Simulation summary

* Pb₃Ge₂Te₅ (R3̄m): PET-OMat-S (machine-learned potential) lowest optical-branch frequency at the BZ center (negative for an imaginary mode) -52.32 1/cm
* KInS2 (R-3m), on the lattice of AgInS2: DFT-PBEsol calculated band gap 2.50 eV
* NbRu₃O₈ (Cmmm): GFN1-xTB (tight binding) lowest optical-branch frequency at the BZ center (negative for an imaginary mode) -118.3 1/cm
* Hf₂Ti₂NbN₅ (I4mm): DFT (r2SCAN) D(E) averaged from about 0.2 eV below to about 0.2 eV above EF 0.339 states/eV per atom
* HfZrGe₂O₈ (P2), -0.5% biaxial strain in the (100) plane: DFT-PBE strain energy 0.382 meV atom⁻¹, average in-plane stress (tensile positive) -0.977 GPa
* β-WSi₂, -1% biaxial strain in the (11-20) plane: PET-MAD-S 1.6 (machine-learned potential) strain energy 4.438 meV atom⁻¹, average in-plane stress (tensile positive) -5.295 GPa
* HfZrWSe₆ (P3m1): PET-MAD-S 1.6 (machine-learned potential) (remark: doubtful: it includes the strain energy of another functional's geometry) enthalpy of formation -1.09 eV/atom
* Sc₃GaO₆ (R3): DFT-PBEsol mean atomic volume 11.1 A^3/atom
* BiSbTe₃, 2D sheet: DFT (r2SCAN) (remark: doubtful) E_vac − E_VBM 5.29 eV
* Mn₆O (P3̄1m): CHGNet 0.3.0 (machine-learned potential) (remark: doubtful: it relaxed to a cell whose proportions differ from the given one's by over 8%) bulk modulus K 212 GPa
* RbKCoF₅ (C2/m): PBE+U mean atomic volume 16.5 A^3/atom
* PtMgO₂ (R3̄m): SevenNet-l3i5 (machine-learned potential) bulk modulus K 136 GPa
* cubic SrF₂, -2% biaxial strain in the (110) plane: DFT-PBEsol lowest optical-branch frequency at the BZ center (negative for an imaginary mode) 216.6 1/cm, orientationally averaged electronic relative permittivity εr,∞ 2.299, zero-frequency electronic refractive index (directional average) 1.516 [expt.: unstrained SrF2 (Fm-3m): refractive index = 1.429 (at 2000 nm); unstrained SrF2 (fluorite, Fm-3m): electronic permittivity = 2.07 (80 K)]
* GeBiSbTe₄ (C2/m), +2% biaxial strain in the (001) plane: PET-OMat-S (machine-learned potential) strain energy 3.525 meV atom⁻¹, average in-plane stress (tensile positive) 0.943 GPa
* Sr₂RuNbO₆ (P4/mmm): DFT-PBE D(E) averaged from about 0.2 eV below to about 0.2 eV above EF 0.246 states/eV per atom, spin polarization P close to the Fermi level -44.57 %, largest atomic spin magnetic moment 0.881 Bohr magnetons
* PtAgPb (Imma): PET-OMAD-S (machine-learned potential) (remark: doubtful: it relaxed to a cell whose proportions differ from the given one's by over 8%) lowest optical-branch frequency at the BZ center (negative for an imaginary mode) -50.52 1/cm
* ordered Cd₀.₅Hg₀.₅Te (P3m1): SevenNet-l3i5 (machine-learned potential) mean atomic volume 36.8 A^3/atom
* ScGaTe₂H₂ (Pmm2): optB88-vdW calculated band gap 0.00 eV
* ordered Mg₀.₅Zn₀.₅Se (P3m1): MACE-MPA-0 (machine-learned potential) second-order elastic constant C44 16.96 GPa, ν_VRH 0.322, isotropic aggregate VP 4.379 km/s, speed of sound (shear waves, polycrystal) 2.242 km/s, elastic-constant Debye temperature TD 254.0 K
* InGaSeTe (Fmmm): SevenNet-0 (machine-learned potential) lowest optical-branch frequency at the BZ center (negative for an imaginary mode) -38.56 1/cm
* Nb₄VCr₂N₇ (C2/m): DFT-PBEsol (remark: doubtful) enthalpy of formation -0.98 eV/atom
* ordered Ta₀.₂₅Nb₀.₇₅P (Pmm2), +2.4% biaxial strain in the (010) plane: SCAN (remark: doubtful: the k-mesh, or the interpolation on it, may be too coarse) D(E) averaged from about 0.2 eV below to about 0.2 eV above EF 0.124 states/eV per atom
* BaSrMnSnO₆ (P3m1): DFT-PBEsol net magnetic moment μ 0.30 μ_B/atom
* YNbO₄ (I4̄m2), -1.2% biaxial strain in the (100) plane: MACE-MPA-0 (machine-learned potential) strain energy 3.456 meV atom⁻¹, average in-plane stress (tensile positive) -3.092 GPa